DFT results

α-aluminum oxide [R-3c, #167], carbon–vacancy defect pair (CAl–VO), charge +1, atom: O with 1 C at 1.34 Å and 2 Al at 1.96 to 2.24 Å, 1.3 Å from the defect / r2SCAN ΔSCF (remark: such values missed their lab check) / O 1s core-level shift (CLS) referenced to the ideal bulk crystal: 1.97 eV / initial-state component of the oxygen 1s XPS chemical shift, referenced to the defect-free host: 2.37 eV / core-hole screening component of the oxygen 1s XPS chemical shift vs. the defect-free crystal: -0.40 eV
Si4O5N2-covered Si(001), O atom (bonded to 2 Si at 1.59 to 1.63 Å with an angle of 154°; 2.6 Å from the defect's centre; 0.4 Å into the amorphous Si4O5N2 from the interface) at interstitial H (charge +1; 1.0 Å into the Si from the interface) in a stack / r2SCAN ΔSCF on HSE06 geometries (remark: atoms' shifts narrowly missed their lab check; one small model of the interface) / ΔBE(O 1s) vs. the interior mean of defect-free amorphous Si4O5N2: 0.14 eV
α-cristobalite SiO2(101) with 4.9 single silanols per nm², O atom (in Cl3H3HfO4Ta; bonded to H and Ta) of the adsorbed product of the step Ta-O-H* + HfCl4 → Ta-O-HfCl3* + HCl (earlier: TaCl5 binds at O-H and loses Cl as HCl, then H2O replaces the grafted group's Cl with OH, releasing HCl (four times)), coverage 0.61 per nm² / PBEsol ΔSCF on r2SCAN+rVV10 geometries (remark: not checked against measurements; the product may have lower forms) / O 1s core-level shift with respect to O bound to 2 H atoms in gaseous H2O: -1.42 eV
amorphous InGaZnO4 (cooled at 270 K/ps), O atom (neighbours Ga at 1.89 Å (which has 4 O), Zn at 1.99 Å (4 O), Zn at 2.02 Å (4 O), Ga at 2.08 Å (5 O)), defect-free, quenched sample 8 / r2SCAN ΔSCF (remark: not checked against measurements; a learned potential made the glass) / O 1s core-level shift (CLS) from the mean O binding energy in the pristine film: 0.44 eV
amorphous HfO2 on amorphous Al2O3, O atom (bonded to 2 Al at 1.73 to 2.11 Å and 1 Hf at 2.00 Å; 3.4 Å from the defect's centre; 0.5 Å into the amorphous Al2O3 from the interface) at interstitial H (charge +1; 1.9 Å into the amorphous Al2O3 from the interface) in a stack / r2SCAN ΔSCF on HSE06 geometries (remark: atoms' shifts narrowly missed their lab check; one small model of the interface) / ΔE_B(O 1s) relative to the same atom in the defect-free system: 0.18 eV
SiO2 on Si0.75Ge0.25(110) strained to Si, O atom (bonded to 2 Si at 1.62 Å with an angle of 147°; 1.6 Å from the defect's centre; 1.9 Å into the amorphous SiO2 from the interface) at a Si dangling bond (backed by two O and one Si) (charge 0; spin moment 1 μB; 1.4 Å into the amorphous SiO2 from the interface) in a stack / HSE06 ΔSCF (remark: atoms' shifts narrowly missed their lab check; one small model of the interface; the mean of any spin-split line) / ΔBE(O 1s) vs. the interior mean of defect-free amorphous SiO2: -0.81 eV
a-InGaO (In:Ga = 2:1), O atom (of a hydroxyl; neighbours Ga at 1.94 Å (which has 5 O), In at 2.33 Å (6 O), In at 2.62 Å (4 O); H at 1.012 Å; 1.01 Å from the defect) at interstitial H (charge -1; as a hydroxyl; nearest metals Ga at 2.4 Å, In at 2.5 Å, Ga at 2.6 Å, In at 2.6 Å and In at 2.7 Å) / r2SCAN ΔSCF (remark: a learned potential made the glass; metals trap two of the electrons, and in HSE06 such forms are almost never as stable as charge +1; without the cell's charged background, about 0.2 eV higher per unit of positive charge) / O 1s core-level shift (CLS) from the mean O binding energy in the pristine film: 0.48 eV
amorphous HfO2 between TiN(001) electrodes with 5.2 more O per nm², added O atom (bonded to 2 Ti at 1.87 to 1.90 Å and 1 Hf at 2.09 Å; 1.5 Å into the amorphous HfO2 from the electrode's outer plane) at interstitial O (1.5 Å into the amorphous HfO2 from the electrode's outer plane) in a stack / r2SCAN ΔSCF (remark: atoms' shifts narrowly missed their lab check; one small model of the interface; the stack has a lower, rebuilt form; includes a wider rearrangement of the stack; atoms move off their sites; the shift's zero is unsure by a few tenths of an eV) / O 1s core-level shift relative to the mean binding energy 3 to 5.5 Å from the metal in defect-free amorphous HfO2: -0.34 eV
TaN(001)/a-HfO2/TaN(001) stack with 4.8 extra O atoms per nm², O atom (bonded to 4 Hf at 2.14 to 2.33 Å; 4.2 Å into the amorphous HfO2 from the electrode's outer plane) in a stack / PBEsol ΔSCF on r2SCAN geometries (remark: atoms' shifts narrowly missed their lab check; one small model of the interface; the stack has a lower, rebuilt form; the shift's zero is unsure by a few tenths of an eV) / O 1s BE shift (reference: mean peak position in amorphous HfO2, 3–5.5 Å from the metal): 0.16 eV / initial-state O 1s binding-energy shift, referenced to the average in the a-HfO2 at 3–5.5 Å from the metal: 0.12 eV / O 1s final-state shift vs. the mean BE in a-HfO2 at 3–5.5 Å from the metal: 0.04 eV
W(110)/m-HfO2(010)/W(110) stack with 5.6 extra O atoms per nm², O atom (bonded to 2 Hf at 1.99 Å with an angle of 109°; 2.0 Å from the defect's centre; 1.8 Å into the monoclinic HfO2(010) from the electrode's outer plane) at a W vacancy (in the electrode's outer plane) in a stack / LAK ΔSCF on r2SCAN geometries (remark: atoms' shifts narrowly missed their lab check; one small model of the interface; the shift's zero is unsure by a few tenths of an eV) / binding-energy shift of the O 1s photoelectron line from its mean position in defect-free m-HfO2(010) at 3–5.5 Å from the metal: -0.79 eV
HfO2/SiO2 (IL)/Si(001), O atom (bonded to 2 Si at 1.60 to 1.73 Å with an angle of 159°; 3.3 Å from the defect's centre; at the Si/SiO2 interface at the channel's upper face) at interstitial H (charge -1; 0.4 Å into the Si from the Si/SiO2 interface at the channel's upper face) in a stack / HSE06 ΔSCF (remark: atoms' shifts narrowly missed their lab check; one small model of the interface) / ΔE_B(O 1s) relative to the same atom in the defect-free system: -1.33 eV
amorphous InGaZnO4 capped with amorphous SiO2, O atom (bonded to 1 H at 0.98 Å, 1 Zn at 2.09 Å and 2 In at 2.23 to 2.26 Å; bonded to the added H; 2.5 Å into the amorphous InGaZnO4 from the interface) at a Ga vacancy with added H (charge -2; 2.9 Å into the amorphous InGaZnO4 from the interface) in a stack / r2SCAN ΔSCF on HSE06 geometries (remark: atoms' shifts narrowly missed their lab check; one small model of the interface; includes a wider rearrangement of the stack) / ΔE_B(O 1s) relative to the same atom in the defect-free system: 0.62 eV
amorphous InGaZnO4 capped with amorphous Al2O3, O atom (bonded to 3 Al at 1.80 to 1.91 Å; 1.9 Å from the defect's centre; 5.2 Å into the amorphous Al2O3 from the interface) at an O vacancy with added 2 F (charge 0; 5.6 Å into the amorphous Al2O3 from the interface) in a stack / r2SCAN ΔSCF on HSE06 geometries (remark: atoms' shifts narrowly missed their lab check; one small model of the interface; the band offset between the layers probably has the wrong sign) / ΔBE(O 1s) vs. the interior mean of defect-free amorphous InGaZnO4: 1.20 eV
amorphous SiO2 between W(110) electrodes with 1.8 more O per nm², O atom (bonded to 1 Si at 1.61 Å and 1 W at 1.95 Å with an angle of 135°; 2.2 Å into the amorphous SiO2 from the electrode's outer plane) in a stack / LAK ΔSCF on r2SCAN geometries (remark: atoms' shifts narrowly missed their lab check; one small model of the interface; the stack has a lower, rebuilt form; the shift's zero is unsure by a few tenths of an eV) / O 1s BE shift (reference: mean peak position in amorphous SiO2, 3–5.5 Å from the metal): -1.71 eV
amorphous HfO2 on amorphous In3GaZn2O8, O atom (bonded to 3 Hf at 2.04 to 2.15 Å; 4.3 Å into the amorphous HfO2 from the interface) in a stack / HSE06 ΔSCF (remark: atoms' shifts narrowly missed their lab check; one small model of the interface; includes this model's interface dipole) / ΔE_B(O 1s) referenced to the average line position inside the a-In3GaZn2O8 layer: -0.08 eV
O(2×1)/Mo(110) with threefold-hollow adsorption at θ_O = 0.5, O atom (bonded to C, and to 2 Mo of the surface) of intact adsorbed RuCpEt(CO)2, at a coverage of 0.89/nm² / PBEsol ΔSCF on r2SCAN+rVV10 geometries (remark: not checked against measurements) / core-level O 1s binding-energy shift (relative to O bonded to C in gaseous RuCpEt(CO)2, after adding the adsorbate-free surface's work function): -1.83 eV
SiO2-covered Si(001), O atom (bonded to 2 Si at 1.63 to 1.65 Å with an angle of 136°; 2.8 Å from the defect's centre; 1.9 Å into the amorphous SiO2 from the interface) at a Si dangling bond (backed by three O) with added SH (charge 0; 3.3 Å into the amorphous SiO2 from the interface) in a stack / PBEsol ΔSCF on HSE06 geometries (remark: atoms' shifts narrowly missed their lab check; one small model of the interface) / ΔE_B(O 1s) relative to the same atom in the defect-free system: 0.18 eV / O 1s initial-state shift referenced to the same atom without the defect: 0.23 eV / final-state relaxation contribution to the O 1s BE shift vs. the same atom with no defect: -0.05 eV
amorphous Al2O3 on amorphous In3GaZn2O8, O atom (bonded to 3 Al at 1.77 to 1.97 Å; 2.8 Å from the defect's centre; 2.6 Å into the amorphous Al2O3 from the interface) at an O vacancy (charge 0; 4.2 Å into the amorphous Al2O3 from the interface) in a stack / PBEsol ΔSCF on HSE06 geometries (remark: atoms' shifts narrowly missed their lab check; one small model of the interface; includes this model's interface dipole) / ΔBE(O 1s) vs. the interior mean of defect-free amorphous In3GaZn2O8: 0.97 eV / initial-state O 1s CLS vs. the mean line of the defect-free a-In3GaZn2O8 interior: -0.16 eV / ΔBE(O 1s), final-state component, w.r.t. avg. BE inside defect-free a-In3GaZn2O8: 1.13 eV
a-HfO2 and a-SiO2 between two TiN(001) electrodes (+1.7 O/nm²), O atom (bonded to 3 Hf at 2.05 to 2.25 Å; 2.8 Å from the defect's centre; 4.3 Å into the amorphous HfO2 from the electrode's outer plane) at N on O's site (2.0 Å into the amorphous HfO2 from the electrode's outer plane) in a stack / r2SCAN ΔSCF (remark: atoms' shifts narrowly missed their lab check; one small model of the interface) / ΔE_B(O 1s) relative to the same atom in the defect-free system: -0.18 eV
amorphous In-Ga-Zn-O (In:Ga:Zn = 4:2:3), O atom (neighbours Zn at 1.94 Å (which has 4 O), Ga at 2.06 Å (5 O), Zn at 2.12 Å (5 O), In at 2.30 Å (5 O); 3.25 Å from the defect) at an O vacancy (charge 0; the missing O was bonded to 3 In and 1 Zn; nearest metals In at 1.8 Å, Zn at 1.8 Å, In at 2.5 Å, In at 3.1 Å and Zn at 3.6 Å) / HSE06 ΔSCF on r2SCAN geometries (remark: not checked against measurements; a learned potential made the glass) / O 1s core-level shift (CLS) from the mean O binding energy in the pristine film: -0.35 eV
amorphous In-Ga-Zn-O (In:Ga:Zn = 5:1:6), O atom (neighbours Ga at 1.89 Å (which has 4 O), Zn at 2.04 Å (4 O), In at 2.13 Å (6 O), In at 2.44 Å (6 O)), quenched sample no. 1, free of defects / r2SCAN ΔSCF (remark: not checked against measurements; a learned potential made the glass) / O 1s core-level shift (CLS) from the mean O binding energy in the pristine film: 0.46 eV
amorphous In-Ga-Zn-O (In:Ga:Zn = 1:2:1), O atom (neighbours Ga at 1.84 Å (which has 4 O), Zn at 1.95 Å (4 O), Ga at 1.98 Å (5 O)), quenched sample no. 4, free of defects / r2SCAN ΔSCF (remark: not checked against measurements; a learned potential made the glass) / O 1s core-level shift (CLS) from the mean O binding energy in the pristine film: -0.03 eV
amorphous HfO2 with 6.7 OH per nm², O atom (bonded to C, and to Hf of the surface) of intact adsorbed tBuCOOH, coverage 0.84 per nm² / PBEsol ΔSCF on r2SCAN+rVV10 geometries (remark: not checked against measurements; one small patch, and a learned potential made the glass; at best metastable, as a reacted form is lower) / core-level O 1s binding-energy shift (relative to O bonded to C in gaseous tBuCOOH): -0.85 eV
diamond cubic silicon, substitutional oxygen impurity (OSi), charge 0, atom: O with 2 Si at 1.69 Å, part of the defect / HSE06 ΔSCF on r2SCAN geometries (remark: such values missed their lab check; one k-point can split like atoms by about 0.3 eV) / O 1s binding energy minus that of interstitial oxygen in charge state 0: 0.22 eV